CCCC(CF)O on Al-terminated θ-CuAl₂(001) by rev-vdW-DF2 (remark: the surface itself rearranges) => shortest interfacial C–Al bond, adsorbate C to surface Al 1.96 Å, shortest interfacial O–Al bond, adsorbate O to surface Al 1.79 Å, shortest interfacial F–Al bond, adsorbate F to surface Al 1.95 Å, longest intra-adsorbate C-C bond length 1.42 Å, length of the C–O bond in the adsorbed state 1.35 Å, length of the C–F bond in the adsorbed state 1.54 Å
CCHCHCHCC adsorbed on the Al-terminated RuAl(100) surface by rev-vdW-DF2 => shortest interfacial C–Al bond, adsorbate C to surface Al 1.91 Å, shortest interfacial C–Ru bond, adsorbate C to surface Ru 2.19 Å, longest intra-adsorbate C-C bond length 1.48 Å, length of the longest C-H bond within the adsorbed species 1.10 Å
CH3C(C)CH2 adsorbed on Al-terminated Al3Ta(110) by rev-vdW-DF2 => shortest interfacial C–Al bond, adsorbate C to surface Al 1.95 Å, shortest interfacial C–Ta bond, adsorbate C to surface Ta 2.45 Å, longest intra-adsorbate C-C bond length 1.52 Å, length of the longest C-H bond within the adsorbed species 1.11 Å
CH adsorbed on the N-precovered (14.6 nm⁻²), Al/Sc-terminated Al₃Sc(111) surface, lateral cell area: 1.16 nm² by rev-vdW-DF2 (remark: the surface itself rearranges; the layer rearranges into a lower form than its reference; the layer has a lower arrangement that the search missed; may include a further rebuilding of the surface) => shortest interfacial C–Al bond, adsorbate C to surface Al 1.87 Å, shortest interfacial C–Sc bond, adsorbate C to surface Sc 2.21 Å, length of the C–H bond in the adsorbed state 1.09 Å